Calculated properties

In4P2AsSb in P3m1
functional: PET-OMat-S (machine-learned potential)
elastic tensor component C44: 15.51 GPa
Voigt-Reuss-Hill Poisson ratio ν_VRH: 0.317
Vickers hardness (empirical model): 2.964 GPa
polycrystalline longitudinal sound velocity: 3.817 km s⁻¹
polycrystalline transverse sound velocity: 1.977 km s⁻¹
Debye temperature from elastic wave velocities: 212.8 K

Si₃Ge₂Sn in I-4m2, no. 119
functional: GFN1-xTB (tight binding)
elastic tensor component C44: 37.42 GPa
Voigt-Reuss-Hill Poisson ratio ν_VRH: 0.312
Vickers hardness (empirical model): 5.047 GPa
polycrystalline longitudinal sound velocity: 5.524 km s⁻¹
polycrystalline transverse sound velocity: 2.889 km s⁻¹
Debye temperature from elastic wave velocities: 333.3 K